DFT results

* rhombohedral Rb3KLi2Fe2F12 in R3m, (01-12) facet: r2SCAN meta-GGA specific surface energy 0.3 J m-2
* chalcopyrite copper indium telluride: r²SCAN+rVV10 ρ_calc 6.04 g/cm^3, decomposition energy (negative if stable) -27 meV per atom, E_coh 3.28 eV/atom; vs experiment: density 6.1 g/cm³ (chalcopyrite), cohesive energy 2.78 eV per atom (heat of atomization)
* orthorhombic Sn2SeS in Pmn21, temperature: 300: Boltzmann equation in r²SCAN+rVV10 r2SCAN BTE lattice thermal conductivity at 300 K, averaged over x, y and z 1.73 W m-1 K-1, minimum over directions of the lattice thermal conductivity κ_l at 300 K from r2SCAN Boltzmann transport 0.71 W m-1 K-1, κ_ph anisotropy ratio (max/min, 300 K, r2SCAN-BTE) 4.27, mean relative phonon linewidth at 300 K (BTE, r2SCAN) 2.09 %, relative coherence contribution to the lattice thermal conductivity at 300 K (BTE, r2SCAN) 4.19 %
* monoclinic VS3 (vanadium sulfide) in P21/m: r²SCAN+rVV10 maximum local moment m_max 1.07 μB, saturation magnetisation μ_0M_s 0.00 T, ferromagnetic stabilization energy relative to the lowest competing magnetic order -36 meV per magnetic atom
* monoclinic IrTe3 (iridium telluride) in P21/c: r²SCAN+rVV10 E_form -0.3 eV/atom
* TaZn2 in Fd-3m: r2SCAN meta-GGA ρ_calc 11.86 g/cm^3, decomposition energy (negative if stable) -32 meV per atom, E_coh 3.76 eV/atom, DOS at the Fermi level 0.38 per eV per atom
* tetragonal intermetallic La5Mg in P4/mmm: DFT (PBEsol) E_form 0.0 eV/atom
* LuSc6Se8 in Fm-3m: r2SCAN meta-GGA spectral width of the transparent region above the lowest plasmon frequency 0.00 eV, energy width of the hyperbolic regime 0.00 eV, C* 36, lightness L* 35, a* 17, color coordinate b* -32
* tetragonal CuZnAuSiTe4 in I-4: r2SCAN meta-GGA ρ_calc 6.45 g/cm^3, decomposition energy (negative if stable) 33 meV per atom, E_coh 3.02 eV/atom
* rhombohedral TiVO3 (titanium vanadium oxide) in R3c: r²SCAN+U maximum local moment m_max 1.96 μB, saturation magnetisation μ_0M_s 0.00 T, ferromagnetic stabilization energy relative to the lowest competing magnetic order -57.9 meV per magnetic atom
* trigonal KSnSb (potassium tin antimonide) in P3m1, temperature: 600, bands: hse06, carriers: electrons, doping: 19: AMSET without the carriers' screening of phonons (r²SCAN's bands fitted to HSE06's, with spin-orbit coupling) S (AMSET, n_e = 10¹⁹ cm⁻³, T = 600 K) -340 μV K⁻¹, n-type PF_max at 600 K calculated with AMSET 37.9 μW/(cm K²), AMSET-calculated best-axis power factor (PF) at 600 K, maximized over electron concentration 44.4 μW/(cm K²), n-type power factor anisotropy at 600 K (AMSET, best-axis peak over worst-axis value at the same doping) 1.8, peak n-type ZT at 600 K with an assumed lattice thermal conductivity 1.16
* trigonal Mg2SnS2Cl4 in P-3m1: r²SCAN+rVV10 with independent particles and HSE06's gap spread of the absorption onset energy E_onset between polarisations 0.94 eV, independent-particle electronic dielectric constant 4.17, photovoltaic efficiency limit for an absorber thickness of 500 nm 3.3 %, linear absorption coefficient at a wavelength of 589 nm 0.00 per μm
* orthorhombic TiSCl in Pmmn, wavelength: 633, thickness: 10: r2SCAN meta-GGA variation of reflectance R with polarisation at 633 nm 16 points
* orthorhombic GaCl2F in Immm: r²SCAN+rVV10 bulk modulus K 36 GPa
* orthorhombic ZnMnO2 (zinc manganese oxide) in Pmn21, (120) facet: r2SCAN meta-GGA specific surface energy 1.1 J m-2
* cubic LiGe3Te4 in Pm-3m: r²SCAN+rVV10 ρ_calc 6.07 g/cm^3, decomposition energy (negative if stable) 78 meV per atom, E_coh 3.18 eV/atom, DOS at the Fermi level 0.71 per eV per atom